Computed values

compound; case; theory; shortest O–Mo interatomic distance [angstrom]; mean net atomic charge of the O solutes from Bader analysis [e]; Voronoi volume averaged over the oxygen impurity atoms [Å^3]
O at the asymmetric 33.6° grain boundary (-2 -13 5)/(-3 -3 2) (Σ33) in bcc Mo; lowest-energy configuration found, 1.43 solute atoms/nm²; r²SCAN; 2.05; -1.24; 11.4